crystal, case, theory, remark, Ge 2p chemical shift relative to the same atom in the absence of the defect [eV], initial-state term of ΔE_B(Ge 2p) relative to the same atom in the defect-free model [eV], final-state (screening) contribution to the Ge 2p binding energy shift relative to the same atom in the defect-free structure [eV]
pseudomorphic Si0.5Ge0.5 layer on the Si(001) substrate, Ge atom (bonded to 4 Si at 2.40 to 2.60 Å; 3.6 Å from the defect's centre; 0.9 Å into the Si0.5Ge0.5 from the interface) at a Si vacancy (charge -2; 3.5 Å into the Si0.5Ge0.5 from the interface) in a stack, PBEsol ΔSCF on HSE06 geometries, atoms' shifts narrowly missed their lab check; one small model of the interface, -0.72, -0.63, -0.09